Calculated properties

When the reaction Ga(C2H5)3(g) → Ga(C2H5)2* + C2H5* (dissociative adsorption) at two atoms of one trimer (bare As and bare As) on clean GaAs(111)B-2×2 (1.66 nm² cell) is calculated with rev-vdW-DF2//r2SCAN+rVV10 (remark: not checked against measurements), the precursor-state adsorption energy before reaction (negative = bound) is -0.71 eV and the reaction energy relative to the separated reactants, product at the best site found is -1.09 eV.
When Ba at the B position in zinc-blende boron nitride is calculated with HSE (remark: this charge state isn't settled), the distance between Ba and its nearest neighbor N in the +3 charge state is 2.07 Å, the Ba off-site displacement, q = +3 is 0.03 Å, the distance between Ba and its nearest neighbor N in the +1 charge state is 1.88 Å, the Ba off-site displacement, q = +1 is 0.36 Å, the distance between Ba and its nearest neighbor N in the -1 charge state is 2.08 Å and the Ba off-site displacement, q = -1 is 0.02 Å.
We ran GGA-PBEsol on the band of the O-H stretch of OH bonded to Si (one mode per cell) at the reacting site before the step O-SiMe3* + AlMe2(OiPr) → O-AlMe(OiPr)* + SiMe4 (earlier: SiMe3(NMe2) binds at O-H and loses NMe2 as HNMe2) on α-cristobalite SiO2(101) surface with 4.9 single silanol groups per nm² (cell covering 1.6 square nanometres) (remark: such values missed their lab check in r2SCAN+rVV10) and found that its harmonic vibrational wavenumber ν̃ is 3652 cm-1.
We ran r2SCAN+rVV10 on monoclinic P21/c Hf0.75Zr0.25O2 with 6.25% cation-site La doping and 1.56% of O sites vacant for charge compensation (stress-free, Hf23Zr7La2O63 SQS supercell, one configuration) (remark: not checked against measurements) and found that its E − E_Pca2_1 is -14.0 meV per formula unit.
We ran ωB97X-D3(BJ) on the gas-phase TS for protolytic formation of WH4F2 from WH3F3 and H2 with release of HF (on the singlet potential energy surface) and found that its imaginary frequency magnitude is 622 cm-1, its length of the additional W-H bond between the two reactants is 2.10 Å, its W–H Mayer BO (additional inter-reactant bond) is 0.14 and its Hirshfeld charge of the first reactant fragment is -0.02 e.
We ran DD-r2SCAN on the Al vacancy in rhombohedral lanthanum aluminate [R-3c] (overall spin moment 3 μB when the defect charge is +2, 2 μB when it is +1) (remark: the same atoms are lower as another defect; the spin is unsure; from an extrapolated curve; such barriers missed their lab check, and real ones can be far lower) and found that its classical barrier for electron capture at charge state +2 (configuration-coordinate diagram) is 2.37 eV, its classical barrier for hole capture at charge state +1 (configuration-coordinate diagram) is 0.01 eV and its hole capture barrier from Marcus theory (initial charge state +1) is 0.02 eV.
When the reaction of Si(OH)3(OSi(OSiH3)3) with H3PO4 in water to give Si(OH)3(OP(O)(OH)2) and Si(OH)(OSiH3)3 (pure water as a continuum only, non-dissociated solutes at 1 mol/L) is calculated with r2SCAN-D4/SMD//B3LYP-D4 (remark: checked against only a few measurements), the free energy of reaction ΔGr (T = 25 °C) is 12.0 kJ/mol.
We ran TASK on a Si vacancy close to the interface of a Si0.5Ge0.5 epilayer pseudomorphically strained to Si(001) (Δz = 4.8 Å into Si from interface 1, site with coordination 4 (all Si)) (remark: one site in one model; one charge is only metastable; a nearby site is lower; a lower state of another sort isn't counted; the same calculation in HSE06 missed its lab check) and found that its +2/+1 CTL relative to the Si0.5Ge0.5 VBM is -0.50 eV.
When a surface Zr atom (bonded to 6 O, and to O of the adsorbate; 1.3 Å below the adsorbate-free surface's top heavy atom) beside intact adsorbed CO2 on bare monoclinic ZrO2(-111) (coverage 0.75 per nm²) is calculated with r2SCAN on r2SCAN+rVV10 geometries, the ground-state Bader charge of Zr is 2.66 e and the Bader charge on Zr in the core-hole state, including the charge of the hole is 2.70 e.
We ran r²SCAN on an O vacancy with added H near the interface of amorphous SiO2 on β-Ga2O3(-201) (1.0 Å into the β-Ga2O3 from interface 1) (remark: one site in one model; not checked against measurements) and found that its binding energy Eb referenced to an isolated H atom, positive for a bound state, with the defect charge unchanged at 0 is 1.78 eV.
When a surface Cu atom (bonded to O; 2.9 Å below the adsorbate-free surface's top heavy atom; one of 3 alike) beside reacted AlMe2(OiPr) (split into C4H10AlO (on Cu and O) and CH3 (on O)) on clean Cu2O(111) (adsorbed at an areal density of 0.81/nm²) is calculated with PBEsol ΔSCF on r2SCAN+rVV10 geometries (remark: its lab check passed, but had no case like this; another termination may be more stable; the surface is metastable, as it has a lower form; includes a rearrangement of the slab; other products may be lower; less sure for a transition metal in a compound), the Cu 2p3/2 CLS relative to the substrate component is 0.16 eV.
We ran r2SCAN+rVV10 on the reaction H* → H(g) (desorption of a radical) at a surface In atom on H-precovered InN(0001) (3/4 ML H, 1.30 nm² supercell) and found that its pre-cleavage In-H bond length is 1.73 Å.
When a C interstitial in niobium nitride (NbN) [P-6m2] (C on the N site with the host atom pushed off it, p(CH4) = p(H2) = 1 bar, assuming no compound formation) is calculated with r²SCAN (remark: not checked against measurements), the log₁₀ ceq (dissolved C atoms per host atom, T = 100 °C) is -77.7, the log₁₀ ceq (dissolved C atoms per host atom, T = 400 °C) is -40.6 and the log₁₀ ceq (dissolved C atoms per host atom, T = 800 °C) is -23.2.
We ran r2SCAN on HSE06 geometries on Ge on Y's site next to interstitial O in cubic Y2O3 [Ia-3] (charge +2, spin 1/2, on the Y site with 6 O at a mean 2.28 Å, about C1 symmetry, nucleus: Y with 6 O at 2.21 to 2.41 Å, 2.33 Å from the atom with the most spin) (remark: the isotropic part lacks core polarization) and found that its isotropic HFCC of ⁸⁹Y is 5.34 MHz and its axial component b of the ⁸⁹Y hyperfine tensor (where A∥ = a + 2b) is 0.20 MHz.
When C at the O position in sapphire (alumina) (spin state with total moment 1 μB for defect charge -1 and 0 μB for defect charge -2, metastable form of the defect at charge -2) is calculated with HSE (remark: such values missed their lab check), the spectral width of the emission at T = 0 K (e⁻ capture, initial q = -1) is 0.76 eV and the spectral width of the emission at T = 0 K (h⁺ capture, initial q = -2) is 0.77 eV.
When the band of the Si-H stretch of SiH bonded to two Si and Sn (one mode per cell) at the reacting site before the step H* + H* → H2(g) (at neighbouring atoms of two dimers in one row (Si-H and Sn-H)) on H-covered Si(001)-2×1 (2.4 nm² cell) is calculated with GGA-PBEsol, the avg. bond length (stretching bonds) is 1.506 Å.